Calculated properties

Q: What does r²SCAN+rVV10 give for triclinic C$_{19}$H$_{25}$NO$_8$ (P1)?
A: The volume is 8.9 Å³/atom.

Task: estimate the r²SCAN result for cubic ZnAgCaBa (F$\bar{4}$3m).
Answer: volume 29.6 Å³/atom

Q: What does r²SCAN give for tetragonal NpPtK$_2$O$_6$ (I4/mmm)?
A: The volume is 16.0 Å³/atom.

Task: estimate the r²SCAN result for triclinic PbCu$_4$As$_3$O$_{12}$ (P$\bar{1}$).
Answer: volume 12.5 Å³/atom

Task: estimate the r²SCAN+rVV10 result for orthorhombic InCuBi$_2$Se$_5$ (Cmc2$_1$).
Answer: volume 25.3 Å³/atom

Q: What does r²SCAN give for BaCo2Sn8 (Cccm)?
A: The volume is 24.8 Å³/atom.

Q: What does r²SCAN+rVV10 give for triclinic C$_{15}$H$_{17}$N$_3$O (P$\bar{1}$)?
A: The volume is 8.6 Å³/atom.

Task: estimate the r²SCAN result for orthorhombic Zn$_5$MgSr$_{12}$ (Immm).
Answer: volume 39.7 Å³/atom